Relaxed structures from a DFT study of the gas-phase protolysis Si(CH3)2(N(CH3)2)(OH) + H2O → Si(CH3)(N(CH3)2)(OH)2 + CH4

They can include metastable forms and fragments. Learned potentials proposed many of the starting structures.

The reactants' complex (4 C, 15 H, 1 N, 2 O and 1 Si atoms, singlet), relaxed in ωB97X-D3(BJ):
23
pbc="F F F"
C -1.728 0.441 -0.812
H -1.618 -0.339 -1.577
H -2.071 1.361 -1.318
H -2.529 0.131 -0.112
N -0.457 0.679 -0.14
C -0.546 1.771 0.826
H -0.818 2.715 0.32
H -1.306 1.582 1.609
H 0.427 1.917 1.318
Si 0.511 -0.697 0.372
C 0.451 -1.972 -0.984
H -0.537 -2.448 -1.076
H 1.184 -2.764 -0.762
H 0.72 -1.528 -1.955
C -0.068 -1.395 1.997
H -1.112 -1.741 1.928
H 0.555 -2.253 2.296
H -0.008 -0.641 2.797
O 2.038 -0.133 0.626
H 2.39 0.364 -0.13
O 1.762 1.365 -1.817
H 1.874 2.298 -2.03
H 0.884 1.289 -1.377
